Within ωB97M-V without VV10//ωB97X-D3(BJ), gaseous TaCl4(OEt) (name: tetrachloro(ethoxo)tantalum) is found to have a permanent dipole moment of 3.71 D.
gaseous [Zr(OiPr)4]2 was studied in PBE0-D3(BJ), where its permanent dipole moment equals 0.08 D, its energy of the highest occupied molecular orbital equals -7.22 eV, its theoretical ε_LUMO − ε_HOMO equals 6.96 eV, its zero-point correction equals 2061.6 kJ/mol, its standard molar entropy at 298 K equals 1176 J/(mol K) and its harmonic frequency of the mode with the highest IR intensity equals 1205 cm^-1.